hybrid DFT (HSE06) run on AlPt27Pd4 (space group Pm-3m) finished: mean density of states in a window of roughly ±0.4 eV centred on EF = 1.033 states/eV per atom